| Compound | Space group | Method | Remark | Enthalpy of formation [eV atom⁻¹] |
|---|---|---|---|---|
| BeAg2SnSe4 | #82 | SOGGA | - | -0.3 |
| Hf3NbC2N2 | P4mm | PBEsol | - | -1.3 |
| NbW3MoC5 | P3m1 | WC | doubtful: it includes the strain energy of another functional's geometry | -0.2 |
| KAlS2 | #166 | PET-OMAD-S (machine-learned potential) | - | -1.2 |
| InGaAsSb | #160 | PET-OMat-S (machine-learned potential) | - | -0.1 |
| Ag2WS4 | #121 | SCAN | doubtful: it includes the strain energy of another functional's geometry | -0.4 |
| Mg4Au3Ga | #123 | r2SCAN | - | -0.5 |
| InRhF6 | #148 | N12 | doubtful: it includes the strain energy of another functional's geometry | -2.1 |
| Be2Cd2SeTe3 | #38 | MACE-MPA-0+D3(BJ) (machine-learned potential) | - | -0.3 |
| Ti4VIr3 | #139 | HSE06 | doubtful: it includes the strain energy of another functional's geometry | -0.9 |
| TiV2C2 | R-3m | PBEsol | - | -0.7 |
| FrCsPb2F6 | Fm-3m | PBEsol+SOC | doubtful: it includes the strain energy of another functional's geometry | -2.5 |
| SrScPt2Zn | #119 | BEEF-vdW | - | -0.9 |
| Hf3Te2 | #139 | rev-vdW-DF2 | doubtful: it includes the strain energy of another functional's geometry | -0.6 |
| AlIn3N4 | Pm-3m | PBEsol | - | 0.0 |
| Zr2TiC | #187 | RPA@r2SCAN | - | -0.5 |
| CuNiZn2 | #123 | r2SCAN+rVV10 | - | -0.2 |
| La2RuPd | P4/mmm | PBEsol | - | -0.4 |
| MgTi2Pd3 | #123 | r2SCAN+D3(BJ) | - | -0.6 |
| Ta2Nb3Bi | Amm2 | LDA | doubtful: it includes the strain energy of another functional's geometry | 0.1 |
| Sc2Zr2Cd | I4/mmm | r2SCAN | - | -0.1 |
| AgMgInS3 | #8 | r2SCAN | - | -0.9 |
| HfTiN | #129 | PET-MAD-S 1.6 (machine-learned potential) | - | -1.3 |
| GaSbO4 | #12 | PBEsol | - | -1.5 |